First-principles data

Q: What does rVV10 give for Cu$_{2}$TiTe$_{3}$ (P2$_{1}$/m)?
A: The B$_{0}$ is 30 GPa.